CaBi2Sb (space group P4/mmm)
functional: r2SCAN+rVV10
unscreened free-carrier plasma energy ħω_p: 7.09 eV
smallest eigenvalue of the unscreened plasma frequency tensor: 6.87 eV
lowest plasmon energy: 13.94 eV
LSPR quality factor −ε′/ε″ (λ = 633 nm): 1.3
percentage of solar radiation absorbed by an opaque slab: 22 %
luminous transmittance T_lum for a 10 nm thin film: 22 %

Ca2Au5Sn (space group I4mm)
functional: r2SCAN meta-GGA
density of states at the Fermi level: 0.38 per eV per atom

Y2Ni3ZnGa4 (space group P-4m2)
functional: r2SCAN meta-GGA
imaginary part of the interband dielectric function at 0.5 eV: 82
imaginary part of the interband dielectric function at 0.75 eV: 45
imaginary part of the interband dielectric function at 1 eV: 29
imaginary part of the interband dielectric function at 1.25 eV: 20
imaginary part of the interband dielectric function at 1.5 eV: 17
imaginary part of the interband dielectric function at 2 eV: 11

C2H3BF4LiN (space group P21/c)
functional: r2SCAN+rVV10
conduction-band effective mass: 8.10 m0

TlNdMgCl6 (space group P-31c)
functional: r2SCAN+rVV10
remark: 4f levels left out
distance to the convex hull: 77 meV atom⁻¹
density ρ: 3.59 g/cm3
E_form (SOC): -2.159 eV per atom

Bi4MnTe7 (space group C2/m)
functional: r2SCAN+rVV10
Te 5s-band center vs. VBM (occupied states): -10.65 eV
Te 5p orbital occupancy per atom: 4.5
Te 5p-band center vs. VBM (occupied states): -2.18 eV

Ni2Rh4Sn2B (space group I4/mmm)
functional: r2SCAN meta-GGA
11 component of the elastic stiffness tensor in Voigt notation: 340 GPa
12 component of the elastic stiffness tensor in Voigt notation: 132 GPa
13 component of the elastic stiffness tensor in Voigt notation: 159 GPa
33 component of the elastic stiffness tensor in Voigt notation: 301 GPa
44 component of the elastic stiffness tensor in Voigt notation: 85.6 GPa
66 component of the elastic stiffness tensor in Voigt notation: 76.4 GPa

SrCoNiAs2 (space group I-4m2)
functional: r2SCAN meta-GGA
principal EFG component Vzz at the Sr site: -1.23 ×10²¹ V/m²
quadrupole asymmetry parameter for strontium: 0.00
magnitude of CQ(Sr): 9.06 MHz
frequency of the uppermost Sr NQR line: 1.51 MHz
principal EFG component Vzz at the Co site: -3.00 ×10²¹ V/m²
quadrupole asymmetry parameter for cobalt: 0.00

NbPd2Pt2 (space group C2/m)
functional: r2SCAN meta-GGA
product of resistivity and electron mean free path along the least favourable axis: 15.8 ×10⁻¹⁶ Ω m²

ZrRhAl (space group Pnma)
functional: r2SCAN meta-GGA
B0: 154 GPa

NaLiHfTe3 (space group P21/m)
functional: r2SCAN+rVV10
Hf 5d orbital occupancy per atom: 2.7
Te 5s orbital occupancy per atom: 1.8
Te 5s-band center vs. VBM (occupied states): -10.76 eV
Te 5p orbital occupancy per atom: 4.7
Te 5p-band center vs. VBM (occupied states): -2.31 eV

Mg4CoO5 (space group P-1)
functional: r2SCAN+U
average spin moment per Co atom including induced moments: 3 Bohr magnetons

Zn2(O2)F4 (space group C2/m)
functional: r2SCAN+rVV10
electron mass parallel to the a-axis: 3.2 m0
effective electron mass in the b direction: 7.1 m0

Sc2MgRh3 (space group P-3m1)
functional: r2SCAN meta-GGA
principal EFG component Vzz at the Sc site: 0.52 ×10²¹ V/m²
quadrupole asymmetry parameter for scandium: 0.00
magnitude of CQ(Sc): 2.79 MHz
frequency of the uppermost Sc NQR line: 0.598 MHz
principal EFG component Vzz at the Mg site: -0.26 ×10²¹ V/m²
quadrupole asymmetry parameter for magnesium: 0.00

InB4O7 (space group Pmn21)
functional: HSE06 hybrid DFT
computed Eg (direct): 1.75 eV

LaY2Ag6 (space group P6/mmm)
functional: r2SCAN meta-GGA
B0: 68 GPa